Simulation summary

We ran LDA on Al2SiTe (I-42d) and found that its average volume per atom is 25.6 Å³/atom. We ran WC on CaZn₂In (Fm3̄m) and found that its average volume per atom is 19.8 Å³/atom.